DFT results

formula & symmetry & method & result \\
\hline
Hf3PdC & #63 & r2SCAN & imaginary part of the interband dielectric function at 3 eV 8.0; imaginary part of the interband dielectric function at 5 eV 8.6 \\
FeSn3 & #64 & r2SCAN & magnetic polarization J 0.29 T; spin polarization ratio at the Fermi level -7 % \\
Mg4Pt3 & R-3m & r2SCAN & ΔEf -0.81 eV/atom \\
CaMgZn & #14 & r2SCAN & dNN(Zn–Zn) 2.57 Å; closest Mg–Zn contact distance 2.81 Å; closest Ca–Zn contact distance 3.11 Å \\